Relaxed structures from a DFT study of Si on B's site next to a vacancy of B in BN (P63/mmc); at the measured lattice

They can include metastable forms, forms that only their symmetry keeps from distorting, and reference structures, such as a clean host or a free molecule. Many lattices were held, and may come from another functional. Learned potentials proposed many of the starting structures, and made any amorphous part.

A supercell with the defect (82 B, 84 N and 1 Si atoms), relaxed in r2SCAN:
167
Lattice="-8.764 6.5056 -6.661 -8.764 6.5056 6.661 8.764 6.5056 -6.661" pbc="T T T"
N 0.012 11.673 -11.656
B -1.25 12.372 -11.656
N -1.266 13.809 -11.656
B -6.26 9.401 -8.335
B -3.756 9.402 -8.338
B -1.252 9.401 -8.322
B 1.252 9.401 -8.323
B 3.756 9.401 -8.328
N -5.008 10.124 -8.334
N -2.504 10.124 -8.328
N 0 10.124 -8.323
N 2.504 10.124 -8.326
B -5.008 11.569 -8.331
B -2.504 11.57 -8.327
B 0 11.569 -8.323
N -6.26 12.292 -8.329
N -3.756 12.292 -8.327
N -1.252 12.292 -8.324
B -6.26 13.738 -8.329
B -3.756 13.738 -8.325
B -1.252 13.738 -8.323
N -5.008 14.461 -8.325
N -2.504 14.461 -8.323
B -5.008 15.907 -8.325
N -6.26 16.63 -8.326
N -6.267 5.14 -4.996
N -3.767 5.111 -4.997
N -1.258 5.081 -4.997
N 1.258 5.055 -4.996
N 3.769 5.061 -4.995
N 6.267 5.144 -4.995
B -2.511 5.82 -4.997
B -0.001 5.788 -4.996
B 2.508 5.777 -4.996
B 4.999 5.82 -4.995
B -7.512 5.886 -4.996
B -5.017 5.852 -4.997
N -0.022 7.236 -4.997
N 2.483 7.226 -4.996
N -7.538 7.332 -4.996
N -5.034 7.301 -4.997
N -2.527 7.268 -4.997
N 4.985 7.259 -4.995
B -6.288 8.043 -4.997
B -3.78 8.009 -4.997
B -1.273 7.977 -4.997
B 1.227 7.95 -4.996
B 3.724 7.957 -4.995
B 6.234 7.987 -4.995
B -8.8 8.053 -4.996
N -1.287 9.426 -4.997
N 1.211 9.394 -4.996
N 3.71 9.394 -4.995
N -8.834 9.51 -4.996
N -6.314 9.489 -4.997
N -3.796 9.456 -4.997
B -0.032 10.137 -4.996
B 2.457 10.107 -4.995
B -10.112 10.214 -4.996
B -7.578 10.22 -4.997
B -5.053 10.192 -4.997
B -2.538 10.163 -4.997
N -5.068 11.636 -4.997
N -2.542 11.61 -4.996
N -0.03 11.585 -4.996
N -10.186 11.682 -4.996
N -7.62 11.665 -4.997
B -3.798 12.341 -4.996
B -1.278 12.318 -4.996
B -8.899 12.406 -4.997
B -6.335 12.363 -4.997
N -8.842 13.844 -4.997
N -6.305 13.807 -4.996
N -3.78 13.786 -4.996
N -1.254 13.764 -4.996
B -7.551 14.543 -4.996
B -5.034 14.516 -4.996
B -2.511 14.494 -4.996
B -10.046 14.638 -4.996
N -7.511 15.987 -4.996
N -5.016 15.963 -4.996
N -9.972 16.051 -4.995
B -8.734 16.746 -4.995
B -6.26 16.702 -4.996
B -2.504 2.895 -1.671
B 0 2.895 -1.671
N -3.756 3.618 -1.67
N -1.252 3.618 -1.672
N 1.252 3.618 -1.672
B -6.26 5.064 -1.664
B -3.755 5.064 -1.672
B -1.252 5.064 -1.676
B 1.252 5.064 -1.672
N -7.512 5.787 -1.662
N -5.008 5.787 -1.665
N -2.504 5.786 -1.684
N 0 5.787 -1.675
B -7.512 7.232 -1.66
B -5.008 7.232 -1.657
B -2.502 7.23 -1.672
B 0 7.232 -1.675
N -8.764 7.955 -1.661
N -6.259 7.955 -1.658
N -3.755 7.955 -1.65
N -1.252 7.956 -1.679
N 1.252 7.955 -1.669
B -11.268 9.401 -1.66
B -8.764 9.401 -1.66
B -6.26 9.401 -1.657
B -3.756 9.402 -1.654
B -1.252 9.401 -1.67
B 1.252 9.401 -1.668
N -12.52 10.124 -1.661
N -10.016 10.123 -1.659
N -7.512 10.124 -1.659
N -5.008 10.124 -1.659
N -2.504 10.124 -1.663
N 0 10.124 -1.669
B -15.024 11.57 -1.667
B -12.519 11.569 -1.66
B -10.016 11.569 -1.656
B -7.512 11.57 -1.659
B -5.008 11.569 -1.661
B -2.504 11.57 -1.665
B 0 11.569 -1.668
N -13.772 12.292 -1.667
N -8.764 12.293 -1.657
N -6.26 12.292 -1.662
N -3.756 12.292 -1.664
N -1.252 12.292 -1.667
B -13.772 13.737 -1.675
B -11.266 13.736 -1.661
B -8.764 13.738 -1.656
B -6.26 13.738 -1.663
B -3.756 13.738 -1.666
B -1.252 13.738 -1.669
N -15.023 14.461 -1.674
N -12.519 14.461 -1.682
N -10.016 14.461 -1.653
N -7.512 14.461 -1.662
N -5.008 14.461 -1.666
N -2.504 14.461 -1.669
N -11.268 12.291 -1.649
N -2.545 2.916 1.666
B -3.8 3.589 1.666
N -6.307 5.035 1.665
N -3.821 5.003 1.665
B -5.058 5.731 1.665
B -7.534 5.789 1.665
N -2.715 5.861 1.665
N -4.932 7.147 1.664
N -7.479 7.234 1.665
Si -3.219 7.642 1.665
B -6.186 7.931 1.665
B -8.744 7.964 1.665
N -11.27 9.433 1.665
N -8.747 9.408 1.665
N -6.211 9.38 1.665
N -3.673 9.416 1.666
B -10.008 10.141 1.665
B -7.48 10.111 1.665
B -4.948 10.103 1.665
B -12.522 10.169 1.664
B -2.485 10.219 1.666
N -7.512 5.787 4.993
B -7.512 7.232 4.99
N -8.764 7.955 4.992
